Simulation summary

GaAlP2 (P3m1), (11-20) surface, 5.8 Å film; DFT-PBEsol (remark: doubtful: it includes the strain energy of another functional's geometry); surface energy σ: 0.9 J/m^2
HfSnSi2O8 (P1); MACE-MPA-0 (machine-learned potential); polycrystalline transverse sound velocity: 2.464 km s⁻¹; elastic-constant Debye temperature T_D: 303.1 K
SnMoS4 (#12), 2D sheet, N = 2 layers; PBE+D3(BJ); ⟨d_NN⟩: 2.447 Å; vertical height h between the lowest and highest atoms: 8.925 Å; average interlayer distance d: 5.808 Å
B1 AlN, C_{N}, C doping level: 12.5%; DFT-PBEsol; cell length a: 4.073 Å; mean distance between the dopant and its 6 nearest neighbours: 2.039 Å; volumetric strain based on volume per atom: 2.053 %
Al2PN (#115); PET-OMat-S (machine-learned potential); elastic-constant Debye temperature T_D: 673.7 K
InPb (#166), (11-20) surface plane, film thickness 10.5 Å; RPBE; N(E) within ~0.2 eV of E_F: 0.498 states/eV per atom
quartz (SiO2) (#152), Ga_{Si}, 1 out of 9; DFT-r2SCAN; M_tot per cell: 1 μ_B; highest spin moment of any atom: 0.199 μ_B
Rb2SeBr3Cl3 (R-3m); r²SCAN+rVV10 (remark: doubtful: it includes the strain energy of another functional's geometry); formation energy: -1.3 eV atom⁻¹
KScNb2O6 (#123); DFT-r2SCAN; cell length a: 3.995 Å; c: 7.883 Å; crystallographic density D_x: 4.829 g/cm^3; ⟨d_NN⟩: 2.133 Å; mean Sc–neighbor distance (12 nearest neighbors): 2.716 Å
ZrCuSiP (#129); DFT-PBE; N(E) within ~0.2 eV of E_F: 0.152 states/eV per atom
ordered Sn0.5Ge0.25Si0.25 (#160), Sb_{Sn} (next to 1 Ge and 3 Si), Sb doping level: 6.25%; DFT-r2SCAN; cell length a: 4.305 Å; c: 42.10 Å; mean distance between the dopant and its 4 nearest neighbours: 2.679 Å; volumetric strain based on volume per atom: 0.783 %
CsRbSBr3I3 (#160); PET-MAD-S 1.6 (machine-learned potential); elastic stiffness constant C44: 4.70 GPa; frequency of the highest optical mode at Γ in the computed cell: 278.1 cm^-1; ΔH_mix relative to Cs2SBr3I3 (R3m) and Rb2SBr3I3 (R3m): 0.787 meV per atom; Hill-averaged Poisson ratio: 0.276; longitudinal wave velocity of the polycrystalline aggregate: 2.083 km s⁻¹; polycrystalline transverse sound velocity: 1.159 km s⁻¹
TiMoNi4 (#12), (110) surface plane, film thickness 7.5 Å; DFT-PBE; N(E) within ~0.2 eV of E_F: 0.938 states/eV per atom
Y2PCl3 (#123), Si_{P}, 1 out of 4; DFT-PBEsol; substitution energy E_sub: 1.9 eV
TaNbSe2Te2 (P-6m2); PBE+D3(BJ); shear modulus (VRH average): 17.69 GPa; polycrystalline Young's modulus (Hill): 46.85 GPa; elastic stiffness constant C11: 85.45 GPa; elastic stiffness constant C12: 45.34 GPa; elastic stiffness constant C13: 16.85 GPa; elastic stiffness constant C33: 76.59 GPa
ZrSnS4 (#12), 2D sheet, number of layers: 1; DFT (LDA); formation energy: -1.0 eV atom⁻¹